{"compound": "calcium germanide CaGe₂", "space_group": "P6₃mc, #186", "system": "+3% equibiaxial strain in (0001)", "method": "MS2", "density of states within about 0.2 eV of the Fermi energy [states/eV per atom]": 0.123}
{"compound": "TaTi3Si4", "space_group": "Pmmm", "system": "+3% uniaxial strain along [100]", "method": "r²SCAN", "density of states within about 0.2 eV of the Fermi energy [states/eV per atom]": 0.565}
{"compound": "WVSe4", "space_group": "P-6m2", "system": "-2.25% uniaxial strain along [1-100], other dimensions held", "method": "vdW-DF-cx", "density of states within about 0.2 eV of the Fermi energy [states/eV per atom]": 0.266, "spin polarisation near the Fermi level [%]": -25.21, "largest on-site spin moment [μ_B]": 0.917}
{"compound": "zirconium tungsten nitride ZrWN₂", "space_group": "R3̄m, #166", "method": "GGA-PBEsol", "density of states within about 0.2 eV of the Fermi energy [states/eV per atom]": 0.454}
{"compound": "TaW intermetallic", "space_group": "Cmme, #67", "system": "-0.5% equibiaxial strain in (100)", "method": "GGA-PBEsol", "density of states within about 0.2 eV of the Fermi energy [states/eV per atom]": 0.689, "avg. Fermi velocity vF [10⁵ m/s]": 5.968, "E_strain [meV/atom]": 0.967, "direction-averaged in-plane stress σip (positive for tension) [GPa]": -1.888}
{"compound": "AuCuPdSn intermetallic", "space_group": "P3m1, #156", "method": "LDA", "density of states within about 0.2 eV of the Fermi energy [states/eV per atom]": 0.437, "avg. Fermi velocity vF [10⁵ m/s]": 7.499}
{"compound": "tantalum niobium nitride Ta₄Nb₂N₃", "space_group": "C2/m, #12", "method": "r²SCAN", "density of states within about 0.2 eV of the Fermi energy [states/eV per atom]": 0.337}
{"compound": "TiGeSi", "space_group": "F222, #22", "system": "uniaxial ε_[001] = +3%, ε⊥ = 0", "method": "GGA-PBE", "density of states within about 0.2 eV of the Fermi energy [states/eV per atom]": 0.408, "σ_uniaxial (tensile > 0) [GPa]": 9.388}